Computed values

Formula  Space group  Functional  Density of states within about 0.2 eV of the Fermi level [states/eV per atom]  Mean Fermi velocity [10⁵ m/s]  Shear modulus (Hill average) [GPa]  Young's modulus (Hill average) [GPa]  Elastic constant C11 [GPa]  Elastic constant C12 [GPa]
Ta2CSe  P-6m2, #187  DFT-PBE  0.191  2.914  140.4  346.8  368.8  134.7